[r2SCAN meta-GGA] Bi1 Cd2 O6 Sb1 in R-3, No. 148, constrained to the Zn2BiSbO6 lattice: average nearest-neighbor distance ⟨d_NN⟩ = 2.025 angstrom, Cd-site bond length averaged over the 3 nearest neighbours = 2.127 angstrom
[DD-RSH-CAM] F6 Pd1 Sr1 in Fm-3m, No. 225: computed direct band gap = 9.225 eV
[AM05] TiMo2Al2 in P4/mbm: near-Fermi-level density of states (DOS, window half-width ≈ 0.2 eV) = 0.387 states/eV per atom
[MACE-MPA-0 (machine-learned potential)] Al1 Pt2 Sr1 Zn1 in I-4m2, No. 119 (remark: without LO-TO splitting): ω_max(Γ) = 256 cm^-1